Formula & Case & Method & Remark & Result \\
\hline
H$_2$O$_2$* → 2 OH* on Cl-precovered Mo(110) (8.9 Cl/nm²) & surface cell area 1.12 nm² & r²SCAN+rVV10//rev-vdW-DF2 & the same calculation in rev-vdW-DF2 missed its lab check on clean surfaces' barriers; an adsorbed state may be short-lived; only a state on top of the layer, and a chemisorbed one may have been missed; the barrier may be too high, as the path starts above the reactants' lowest state; the layer rearranges into a higher form than its reference, and a lower one may exist; the saddle is mainly another motion than the bond's breaking & E$_a$ from the adsorbed reactant 0.89 eV \\
fragmentation of adsorbed Ni(CO)$_3$ into Ni(CO)$_2$ and CO adspecies on Al-terminated NiAl(100) & - & RPBE//rev-vdW-DF2 & - & E$_a$ from the adsorbed reactant 0.00 eV \\
the reaction Cu(dmap)* → Cu(CH3N(CH2)CH2CH(CH3)O)* + H* on Al/Cu-terminated θ-CuAl2(101) & dmap: 1-dimethylamino-2-propoxide & r²SCAN+rVV10//rev-vdW-DF2 & the same calculation in rev-vdW-DF2 missed its lab check & E$_a$ from the adsorbed reactant 1.93 eV \\
the reaction SiH3Cl* → SiH2Cl* + H* on Ni/Si-terminated NiSi(111) precovered with 1.7 CH2CHCH2 per nm² & 1.16 nm² cell & r²SCAN+rVV10//rev-vdW-DF2 & the same calculation in rev-vdW-DF2 missed its lab check on clean surfaces' barriers; the barrier may be too low, as DFT didn't follow the whole path & E$_a$ from the adsorbed reactant 0.01 eV; reverse activation barrier from the separately adsorbed products 1.22 eV; E$_{TS}$ relative to the gas-phase reactant -0.62 eV \\
the reaction RuHCl3* → RuCl3* + H* on Al/Ru-terminated RuAl(110) & - & r²SCAN+rVV10//rev-vdW-DF2 & the same calculation in rev-vdW-DF2 missed its lab check; the slab's lower magnetic state isn't used & E$_a$ from the adsorbed reactant 0.16 eV \\
HCOOH* → CHOH* + O* on Rh(111) at a MeCp precoverage of 1.9 nm⁻² & surface cell area 1.57 nm² & optB88-vdW//rev-vdW-DF2 & the same calculation in rev-vdW-DF2 missed its lab check on clean surfaces' barriers & E$_a$ from the adsorbed reactant 0.93 eV; reverse activation barrier from the separately adsorbed products 0.80 eV; E$_{TS}$ relative to the gas-phase reactant 0.23 eV \\
CH$_3$CH$_2$OH* dissociating to CH$_3$CH$_2$O* + H* on Ir(111) at 2.5 Me-amd/nm² & 1.61 nm² cell, Me-amd: N,N'-dimethylacetamidinate & rev-vdW-DF2 & this method missed its lab check on clean surfaces' barriers & E$_a$ from the adsorbed reactant 0.66 eV; reverse activation barrier from the separately adsorbed products 0.51 eV \\
splitting of adsorbed Ta(CH$_3$)$_2$ into adsorbed Ta(CH$_2$)(CH$_3$) and one hydrogen adatom on the nitrogen-terminated (10-11) plane of epsilon-phase TaN & - & rev-vdW-DF2 & this method missed its lab check & E$_a$ from the adsorbed reactant 0.42 eV \\